Compound; Case; Theory; Remark; Tensile (+) or compressive (−) surface stress along the cell's 5.13 Å axis [N/m]; Surface stress τ transverse to the 5.13 Å unit-cell edge (τ > 0 tensile) [N/m]; Shear surface stress along the 5.13 Å cell edge (absolute value) [N/m]
m-ZrO2 (001) slab in vacuum (P21/c, 6 cation layers); oxygen replaced with nitrogen on both faces, 1 × (3 out, 2 in) per face per 27 Å² cell; r2SCAN+rVV10; not checked against measurements; -0.24; 4.90; 4.27